DFT results

[a collision-limit estimate on ωB97M-V//PBE0-D3(BJ)] the gas-phase reaction Pb(OiPr)4 → Pb(OiPr)3 + OiPr (remark: not checked against measurements): log10 of an upper bound on the high-pressure rate constant in s⁻¹ (200 °C) = -1.8, log10 of an upper bound on the high-pressure rate constant in s⁻¹ (300 °C) = 2.1, log10 of an upper bound on the high-pressure rate constant in s⁻¹ (400 °C) = 4.9
[a collision-limit estimate on PBE0-D3(BJ)] gas-phase reaction TiF(OH)3 → TiF(OH)2 + OH (remark: not checked against measurements): log10 of an upper bound on the high-pressure rate constant in s⁻¹ (200 °C) = -29.0, log10 of an upper bound on the high-pressure rate constant in s⁻¹ (300 °C) = -20.8, log10 of an upper bound on the high-pressure rate constant in s⁻¹ (400 °C) = -15.0
[a collision-limit estimate on ωB97M(2)//PBE0-D3(BJ)] gas-phase reaction TaCl5(NMe3) → TaCl5 + NMe3 (remark: not checked against measurements): log10 of an upper bound on the high-pressure rate constant in s⁻¹ (200 °C) = 6.4, log10 of an upper bound on the high-pressure rate constant in s⁻¹ (300 °C) = 8.4, log10 of an upper bound on the high-pressure rate constant in s⁻¹ (400 °C) = 9.9
[a collision-limit estimate on ωB97M(2)//PBE0-D3(BJ)] gas-phase reaction BiH2(SiH3) → BiH2 + SiH3 (remark: not checked against measurements): log10 of an upper bound on the high-pressure rate constant in s⁻¹ (200 °C) = -6.9, log10 of an upper bound on the high-pressure rate constant in s⁻¹ (300 °C) = -2.8, log10 of an upper bound on the high-pressure rate constant in s⁻¹ (400 °C) = 0.2
[a collision-limit estimate on PBE0-D3(BJ)] gas-phase reaction Sn(NH2)4 → Sn(NH2)3 + NH2 (remark: not checked against measurements): log10 of an upper bound on the high-pressure rate constant in s⁻¹ (200 °C) = -13.2, log10 of an upper bound on the high-pressure rate constant in s⁻¹ (300 °C) = -7.7, log10 of an upper bound on the high-pressure rate constant in s⁻¹ (400 °C) = -3.8
[a collision-limit estimate on ωB97M-V//PBE0-D3(BJ)] gas-phase reaction Si(CF3)(OMe)3 → Si(CF3)(OMe)2 + OMe (remark: not checked against measurements): log10 of an upper bound on the high-pressure rate constant in s⁻¹ (200 °C) = -36.9, log10 of an upper bound on the high-pressure rate constant in s⁻¹ (300 °C) = -27.0, log10 of an upper bound on the high-pressure rate constant in s⁻¹ (400 °C) = -20.0
[a collision-limit estimate on CCSD(T)//PBE0-D3(BJ)] gas-phase reaction Ge(NMe2)(OiPr)3 → Ge(NMe2)(OiPr)2 + OiPr (remark: not checked against measurements): log10 of an upper bound on the high-pressure rate constant in s⁻¹ (200 °C) = -23.5, log10 of an upper bound on the high-pressure rate constant in s⁻¹ (300 °C) = -15.8, log10 of an upper bound on the high-pressure rate constant in s⁻¹ (400 °C) = -10.3
[a collision-limit estimate on PBE0-D3(BJ)] gas-phase reaction Ca(OH)2 → Ca(OH) + OH (remark: not checked against measurements): log10 of an upper bound on the high-pressure rate constant in s⁻¹ (200 °C) = -30.7, log10 of an upper bound on the high-pressure rate constant in s⁻¹ (300 °C) = -22.3, log10 of an upper bound on the high-pressure rate constant in s⁻¹ (400 °C) = -16.4
[a collision-limit estimate on r2SCAN-D4//PBE0-D3(BJ)] the gas-phase reaction InMe3(PMe3) → InMe3 + PMe3 (remark: not checked against measurements): log10 of an upper bound on the high-pressure rate constant in s⁻¹ (200 °C) = 10.1, log10 of an upper bound on the high-pressure rate constant in s⁻¹ (300 °C) = 11.5, log10 of an upper bound on the high-pressure rate constant in s⁻¹ (400 °C) = 12.4
[a collision-limit estimate on PBE0-D3(BJ)] gas-phase reaction Mo(NMe2)4 → Mo(NMe2)3 + NMe2 (remark: not checked against measurements): log10 of an upper bound on the high-pressure rate constant in s⁻¹ (200 °C) = -8.9, log10 of an upper bound on the high-pressure rate constant in s⁻¹ (300 °C) = -3.7, log10 of an upper bound on the high-pressure rate constant in s⁻¹ (400 °C) = -0.1
[a collision-limit estimate on ωB97M(2)//PBE0-D3(BJ)] gas-phase reaction Re(CF3)(CO)5 → Re(CO)5 + CF3 (remark: not checked against measurements): log10 of an upper bound on the high-pressure rate constant in s⁻¹ (200 °C) = -14.4, log10 of an upper bound on the high-pressure rate constant in s⁻¹ (300 °C) = -8.6, log10 of an upper bound on the high-pressure rate constant in s⁻¹ (400 °C) = -4.6
[a collision-limit estimate on ωB97M(2)//PBE0-D3(BJ)] gas-phase reaction Si(NMe2)2 → Si(NMe2) + NMe2 (remark: not checked against measurements): log10 of an upper bound on the high-pressure rate constant in s⁻¹ (200 °C) = -19.5, log10 of an upper bound on the high-pressure rate constant in s⁻¹ (300 °C) = -12.7, log10 of an upper bound on the high-pressure rate constant in s⁻¹ (400 °C) = -7.9